Task: estimate the HSE06 on r²SCAN geometries result for an O atom (bonded to 3 Ga; 3.87 Å from the defect) at interstitial H (charge +1; as a hydroxyl; nearest metals Ga at 2.4 Å, Ga at 2.5 Å, In at 2.5 Å, Ga at 2.6 Å and In at 2.8 Å) in amorphous In-Ga oxide (In:Ga = 1:2) (remark: such values missed their lab check; a learned potential made the glass; the sign means little, as η is near 1).
Answer: quadrupole coupling C_Q of ¹⁷O -4.14 MHz

Task: estimate the PBEsol result for the band of the C-H stretch of CH3 bonded to Mo and Si (the 2nd highest in wavenumber of 3 such; one mode per cell) at the reacting site after the step SiHMe3 → SiMe3* + H* on clean Mo(110) surface (slab model with a cell area of 1.1 nm²) (remark: the product may have lower forms).
Answer: mean length of the stretching bonds 1.148 Å

Task: estimate the DD-RSH-CAM result for a Pd dopant on a Sb site in antimonselite (antimony selenide) (Wyckoff position 4c, coordinated by 5 Se at an average distance of 2.84 Å) (remark: less sure for a partly filled d or f shell; a charge may not be stable).
Answer: transition level above valence band (-1/-3) 1.10 eV and transition level below conduction band (-1/-3) 0.27 eV

Q: What does r²SCAN give for a Zn atom (neighbours O at 1.97, 2.01, 2.16 and 2.18 Å; nearest metal Ga at 2.68 Å; 1.9 Å from the defect) at an O vacancy holding one H (charge 0; as H on metal; the missing O was bonded to 1 In, 1 Ga and 1 Zn; nearest metals Ga at 1.9 Å, Zn at 1.9 Å, In at 2.5 Å, Ga at 2.6 Å and In at 2.9 Å) in InGaZnO4 (amorphous) (remark: not checked against measurements; a learned potential made the glass; it may ionize in a larger cell; the isotropic part lacks core polarization; this form is never the stable one in HSE06)?
A: The isotropic ⁶⁷Zn hyperfine coupling is 123 MHz, the principal ⁶⁷Zn hyperfine value (smallest in size) is 114 MHz, the principal ⁶⁷Zn hyperfine value (middle in size) is 116 MHz and the principal ⁶⁷Zn hyperfine value (largest in size) is 139 MHz.

Q: What does DD-r²SCAN + one-dimensional multiphonon theory with HSE06 coupling give for a Pt dopant on a Ti site in antiferrodistortive strontium titanate (total spin moment of 0 μB in the 0 charge state and 1 μB in the -1 charge state) (remark: depends on the cell's size; may include a distortion of the host itself; from an extrapolated curve; such values missed their lab check badly, and real capture can be far faster)?
A: The direct multiphonon capture cross-section at 300 K (electron capture at charge 0) is 5.6e-19 cm².

Task: estimate the HSE06 result for a Na dopant on an Al site in 2H-aluminum nitride (charge -1, spin 1/2, about Cs symmetry, nucleus: N with 3 Al at 1.88 to 1.91 Å and 1 Na at 2.22 Å, with the most spin).
Answer: isotropic ¹⁴N hyperfine coupling a 20.9 MHz, axial ¹⁴N hyperfine coupling b (A∥ = a + 2b) 36.1 MHz, quadrupole coupling eQVzz/h of ¹⁴N 5.32 MHz, field-gradient asymmetry η 0.02, net spin on the atom (in its Voronoi cell) 0.766 electrons and net s spin on the atom (in its PAW sphere) 0.017 electrons

Task: estimate the r²SCAN result for vacancy-mediated Mo diffusion in IrAl (Pm-3m, #221) (on the Al sublattice, in a pair with one Al vacancy).
Answer: Bader charge of Mo (in the lowest state) 0.93 e, magnetic moment of Mo (in the lowest state) 1.47 μB, relaxation volume (in the lowest state) -1.4 Å³, shortest Mo-Ir distance (in the lowest state) 2.61 Å and shortest Mo-Al distance (in the lowest state) 2.96 Å

Q: What does PBEsol ΔSCF on r²SCAN+rVV10 geometries give for a surface Pd atom (bonded to 9 Pd, and to C of the adsorbate; 0.2 Å above the adsorbate-free surface's top heavy atom; one of 2 alike) beside reacted GaMe3 (split into CH3Ga (on Pd) and 2 × CH3 (on Pd)) on clean Pd(111) surface (adsorbed at a surface density of 0.95 × 10¹⁴ per cm²) (remark: its lab check passed, but had no case like this; other products may be lower)?
A: The core-level Pd 3d5/2 binding energy (from the Fermi level, calibrated to one measured line) is 335.74 eV and the core-level Pd 3d5/2 binding-energy shift (relative to the substrate's own line) is 0.66 eV.

Task: estimate the r²SCAN-D4/SMD//B3LYP-D4 result for the HF2⁻/NH4⁺-driven aqueous cleavage of the Si-N bond in the SiO_xN_y model cluster Si(OSiH3)(NH2)2-NHSiH3 (associative mechanism, 3 additional explicit waters, preformed etchant complex at 1 mol/L) (remark: this method missed its lab check).
Answer: Gibbs energy of the third intermediate relative to the separated reactants (adduct, 25 °C) -62.5 kJ/mol, Gibbs energy of the fourth transition state relative to the separated reactants (2 H transfers, 25 °C) -23.9 kJ/mol, Gibbs energy of the fourth intermediate relative to the separated reactants (adduct, 25 °C) -27.4 kJ/mol, Gibbs energy of the fifth transition state relative to the separated reactants (Si-N breaks, 25 °C) -9.4 kJ/mol and Gibbs energy of the product complex relative to the separated reactants (25 °C) -97.6 kJ/mol

Q: What does LAK on r²SCAN geometries give for an O atom (bonded to 4 In; to 4 In and 1 Ga without the defect; 2.57 Å from the defect) at an O vacancy holding two H (charge 0; as two H on metals; the missing O was bonded to 1 In and 2 Ga; nearest metals Ga at 2.0 Å, Ga at 2.1 Å, In at 2.4 Å, In at 2.9 Å and Ga at 3.6 Å) in amorphous In-Ga oxide (In:Ga = 2:1) (remark: such values missed their lab check; a learned potential made the glass)?
A: The quadrupole coupling C_Q of ¹⁷O is 1.41 MHz.

Task: estimate the r²SCAN result for the N–Ti complex (N_i–Ti_Si) in 4H-silicon carbide (4H polytype, charge 0, Cs symmetry, local vibrational mode: the highest of 2, mainly a stretch of C-N).
Answer: share of the mode's kinetic energy (on the defect's N) 0.55, share of the mode's kinetic energy (on a C 1.34 Å from the defect's N) 0.42 and angle of the motion from the c axis (for the defect's N) 83 degrees

Q: What does LAK on r²SCAN geometries give for Bi-doped β-Ga2O3 (C2/m, 4.17% of Ga sites substituted, 1.6×10²¹ cm⁻³) (periodic supercell, dopant charge state q = 0, site next to 6 O, undoped r2SCAN cell parameters, site point group m, SOC not included) (remark: not checked against measurements)?
A: The shift on doping of the lowest level into which the valence band edge splits is -0.067 eV, the spectral weight of the lowest level into which the valence band edge splits is 14 %, the shift on doping of the second-lowest level into which the valence band edge splits is 0.005 eV and the spectral weight of the second-lowest level into which the valence band edge splits is 72 %.

Task: estimate the r²SCAN-D4//ωB97X-D3(BJ) result for the gas-phase dissociative electron attachment e⁻ + Cr(CO)4(PMe3) → Cr(CO)3(PMe3)⁻ + CO (remark: not checked against measurements; a ground state's spin is unsure).
Answer: thermochemical threshold energy at 0 K 0.77 eV

Q: What does r²SCAN give for the (01-11) surface plane of SiO2 (silica) (P3121, #152) (α-quartz structure, 16.7 Å slab, relaxed in the 1×1 cell, cut between atomic planes 0.94 Å apart, with O outermost on both sides, for the O atom 0.93 Å below the outermost atom) (remark: the slab may have begun to change phase, so it may depend on the thickness; the clean faces are a reconstruction, which may need heat to form; may depend on the slab's thickness; the indices depend on the axes' setting, which may be turned 180° about c from the usual one)?
A: The outward displacement from the bulk site is -0.33 Å, the lateral displacement from the bulk site is 1.01 Å, the Bader charge is -1.63 e and the shortest O-Si distance is 1.613 Å.

Q: What does PBEsol on HSE06 geometries give for C on N's site next to Si on B's site in BN (F-43m) (charge +1, spin 1/2, about C3v symmetry, nucleus: B with 3 N at 1.56 to 1.58 Å and 1 C at 1.57 Å, 1.57 Å from the atom with the most spin, mean of 3 alike) (remark: probably depends on the cell's size)?
A: The isotropic ¹¹B hyperfine coupling a is -5.14 MHz, the axial ¹¹B hyperfine coupling b (A∥ = a + 2b) is 1.24 MHz, the quadrupole coupling eQVzz/h of ¹¹B is -1.11 MHz and the net spin on the atom (in its Voronoi cell) is 0.009 electrons.

Q: What does HSE06 on r²SCAN geometries give for Au_Si at the vacancy-type Frank partial in Si (silicon) (Fd-3m, #227) (Burgers vector 1/3⟨111⟩, line along ⟨110⟩, fault plane (111), core structure: 5/7 ring, with every atom fourfold, one defect per 15.4 Å of line) (remark: the same calculation in r2SCAN missed its lab check)?
A: The binding energy to the dislocation (positive if they attract, Fermi level 0.17 eV above the valence band) is 2.03 eV and the binding energy to the dislocation (positive if they attract, Fermi level 0.92 eV above the valence band) is 2.45 eV.

Task: estimate the PBEsol result for the rearranged defect that started as C on the W site in Al5W (P6322, #182) (remark: not checked against measurements; a host atom left its site as it relaxed).
Answer: formation energy relative to that of C's most stable site (extreme Al-rich limit, where a native defect costs no energy) 0.20 eV, formation energy relative to that of C's most stable site (extreme W-rich limit, where a native defect costs no energy) 2.66 eV and formation energy relative to that of C's most stable site (chemical potentials midway between their two extremes) 1.43 eV

Task: estimate the r²SCAN result for a Zn atom (bonded to 4 O at 1.91 to 2.12 Å) in non-crystalline In–Ga–Zn oxide with [In]:[Ga]:[Zn] = 3:2:1 (no defects, quench #4) (remark: such values missed their lab check; a learned potential made the glass).
Answer: quadrupole coupling C_Q of ⁶⁷Zn 32.1 MHz and field-gradient asymmetry η 0.45

Q: What does r²SCAN give for an extra Ca atom in hydrogenated amorphous silicon carbonitride (SiCN:H) with 21% H (charge 0, mean over cells) (remark: not checked against measurements; the glass is a bond-switching model; the guest binds to a flaw of the glass in some cells; may be too low, as a lower state was found)?
A: The barrier to migrate 10 Å from its lowest site is 3.20 eV.

Task: estimate the HSE06 ΔSCF on r²SCAN+rVV10 geometries result for an O atom (bonded to C, and to La of the surface; one of 3 alike) of intact adsorbed Mo(CO)6 on bare hexagonal La2O3(0001) (coverage 0.83 per nm²) (remark: its lab check passed, but had no case like this; a bond of the surface opens; a little less sure, as it converged slowly).
Answer: core-level O 1s binding energy (from the vacuum level of the adsorbate-free surface, calibrated to one measured line) 537.66 eV

Task: estimate the rev-vdW-DF2 result for the loss of one H atom from adsorbed HCOOH to the Ru(0001) surface, leaving COOH* and H*, at a chlorine precoverage of 5.9 atoms per nm² (periodic surface cell of 1.02 square nanometres) (remark: this method missed its lab check on clean surfaces' barriers).
Answer: activation barrier from the adsorbed reactant 0.75 eV, reverse activation barrier from the separately adsorbed products 0.99 eV and energy of the transition state less that on the clean surface, both relative to the gas 0.52 eV

Q: What does LDA give for a bilayer of GaSe-type GaInSe2 (Se-Ga-In-Se from the bottom) on SnSe2 in AbC BaaB stacking (atomic planes listed from the bottom, A/B/C for anions, layers strained to share one in-plane unit cell) (remark: not checked against measurements)?
A: The energy relative to AbC AccA stacking is 6.89 meV per unit cell, the interlayer spacing between the facing atomic planes is 2.915 Å, the electrostatic potential step (vacuum above minus below) is -238.6 mV, the interlayer shear mode of rigid layers is 15.9 cm-1 and the interlayer breathing mode of rigid layers is 25.5 cm-1.

Task: estimate the r²SCAN+rVV10 on r²SCAN geometries result for an extra Ni atom in amorphous SrTiO3 (charge +2, Fermi level at mid-gap, mean over cells' lowest sites) (remark: not checked against measurements; a learned potential made the glass).
Answer: solution energy (against bulk Ni) 0.06 eV and solution energy (against a free Ni atom) -4.79 eV

Task: estimate the HSE06 on r²SCAN geometries result for the F-43m phase of ZnTe with Sb-for-Te substitution at 6.25% of the Te positions (doping level 1.1×10²¹ cm⁻³) (periodic impurity array (q = 0), undoped r2SCAN+rVV10 latt. params., w/o SOC) (remark: not checked against measurements).
Answer: Fermi level below the valence band edge 0.206 eV and Fermi level below the conduction band edge 2.347 eV

Q: What does r²SCAN on r²SCAN+rVV10 geometries give for reacted SiH2(NEt2)2 (split into C8H21N2Si (on N and Si) and H (on Si)) on β-Si3N4 (0001) surface without adsorbates (adsorbed at a surface density of 0.67 × 10¹⁴ per cm²) (remark: the surface is metastable, as it has a lower form; other products may be lower)?
A: The shift of the vacuum level by the adsorbate (relative to the adsorbate-free surface) is -1.51 eV.

Task: estimate the optB86b-vdW on r²SCAN geometries result for a neutral Si vacancy defect in NbSi2 (niobium disilicide) (P6222, #180) (chemical potentials bounded by the elemental phases or spontaneous vacancy formation, competing compounds not considered) (remark: not checked against measurements).
Answer: formation energy (Nb-rich) 1.63 eV and formation energy (Si-rich) 2.43 eV

Task: estimate the RPBE result for Ga2O3 (gallium oxide) (R-3c, #167) (α-Al2O3 structure type, tensile axis ∥ [0001], other σij = 0) (remark: past the first instability in r2SCAN).
Answer: true tensile stress (at 12.5% tensile strain) 30.0 GPa, true tensile stress (at 15% tensile strain) 34.0 GPa, true tensile stress (at 16.8% tensile strain) 35.1 GPa, true tensile stress (at 17.5% tensile strain) 35.0 GPa, true tensile stress (at 18.1% tensile strain) 34.8 GPa and true tensile stress (at 18.8% tensile strain) 33.6 GPa

Q: What does RPBE//rev-vdW-DF2 give for HCl adsorbed on Si-terminated IrSi(011) (axes b < a < c) carrying 12.7 preadsorbed F per nm² (periodic surface cell of 1.57 square nanometres) (remark: the same calculation in rev-vdW-DF2 missed its lab check on clean surfaces; the surface itself rearranges; the layer rearranges into a lower form than its reference; the layer has a lower arrangement that the search missed; the search may have missed a lower arrangement of the layer; may include a further rebuilding of the surface; the layer is metastable)?
A: The adsorption energy (negative if bound) is 0.02 eV and the change in adsorption energy from the clean surface (positive if weaker) is 0.02 eV.

Task: estimate the r²SCAN on HSE06 geometries result for Cl on O's site next to Ga on Zr's site in monoclinic ZrO2 (P21/c) (charge +1, spin 1/2, on the O site with 3 Zr at a mean 2.09 Å, about C1 symmetry, nucleus: Ga with 4 O at 1.89 to 2.07 Å and 1 Cl at 2.34 Å, part of the defect, 2.57 Å from the atom with the most spin) (remark: this charge is never the stable one).
Answer: quadrupole coupling eQVzz/h of ⁶⁹Ga -15.2 MHz and net spin on the atom (in its Voronoi cell) -0.001 electrons

Q: What does DD-r²SCAN give for a N dopant on an O site in ZrSiO4 (zirconium silicate) (I41/amd, #141) (net magnetization 0 μB (q = +5), 1 μB (q = +4), metastable geometry for q = +4) (remark: it has rearranged away from the named sites; the same atoms are lower as another defect; a lower electronic state was found; an unsure charge correction; such values missed their lab check)?
A: The relaxation energy (charge +5, from the geometry of charge +4) is 3.78 eV and the relaxation energy (charge +4, from the geometry of charge +5) is 0.54 eV.

Task: estimate the PBEsol ΔSCF on r²SCAN+rVV10 geometries result for a surface Ti atom (bonded to 3 N, and to O of the adsorbate; level with the adsorbate-free surface's top heavy atom; one of 6 alike) beside reacted RuO4 (split into Ru (on Ti) and 4 × O (on Ti)) on bare TiN(111), ending in Ti (adsorbed at a surface density of 1.08 × 10¹⁴ per cm²) (remark: its lab check passed, but had no case like this; its calibration, in a metal, may not carry over; other products may be lower).
Answer: core-level Ti 2p3/2 binding energy (from the Fermi level, calibrated to one measured line) 454.45 eV

Task: estimate the HSE06+D3(BJ) result for an O dangling bond (backed by two Al) with added H near the interface of amorphous Al2O3 on monolayer WSe2 (1.5 Å into the amorphous Al2O3 from interface 1) (remark: one site in one model; a lower structure may be missing; not checked against measurements).
Answer: binding energy (positive if bound) relative to a free H atom (Fermi level at the VBM of monolayer WSe2) 4.99 eV, binding energy (positive if bound) relative to a free H atom (Fermi level at mid-gap of monolayer WSe2) 4.12 eV and binding energy (positive if bound) relative to a free H atom (Fermi level at the CBM of monolayer WSe2) 3.24 eV